Calculated properties

At the r2SCAN+rVV10 level, CoF6IrSn6 (R-3) shows a ΔE_Q(¹¹⁹Sn) of 5.60 mm/s.